Computed values

PdNi [R-3m], (10-10) surface, 6.1 Å film by DFT (PBEsol) -> mean distance to the nearest neighbour 2.460 Å, distance between the film's outermost nuclei 4.956 Å, shortest distance between two atoms 2.361 Å